Simulation summary

SrCu2TiS4 [P3121], elements: metals; DFT-HSE06; ΔE for the lowest-energy site swap of two unlike atoms: 1.49 eV
MoPt3 [C2/m], elements: metals; DFT-r2SCAN; ΔE for the lowest-energy site swap of two unlike atoms: 0.23 eV
BaAu2Sb2 [P21/m]; r2SCAN+rVV10; ΔE for the lowest-energy site swap of two unlike atoms: 1.22 eV
Sr6Ce2O9 [Cmcm], elements: metals; DFT-r2SCAN; ΔE for the lowest-energy site swap of two unlike atoms: 0.06 eV
Co5Al3 [Cmmm]; DFT-r2SCAN; ΔE for the lowest-energy site swap of two unlike atoms: 0.05 eV
SrZn2As2 [P-3m1], elements: metals; DFT-r2SCAN; ΔE for the lowest-energy site swap of two unlike atoms: 3.50 eV
Cd2TeSe [R3m], elements: metals; DFT-r2SCAN; ΔE for the lowest-energy site swap of two unlike atoms: 4.02 eV
La32Sn23 [I-4], elements: metals; DFT-r2SCAN; ΔE for the lowest-energy site swap of two unlike atoms: 3.37 eV
OsSi2P4 [Cc]; DFT-r2SCAN; ΔE for the lowest-energy site swap of two unlike atoms: 3.51 eV
Mg5TeSe3S [R3m], elements: metals; HSE06+D3; ΔE for the lowest-energy site swap of two unlike atoms: 6.47 eV
ullmannite-type IrSbSe [P213], elements: metals; r2SCAN+rVV10; ΔE for the lowest-energy site swap of two unlike atoms: 5.50 eV
LaSi2 [P42/mmc]; DFT-r2SCAN; ΔE for the lowest-energy site swap of two unlike atoms: 5.05 eV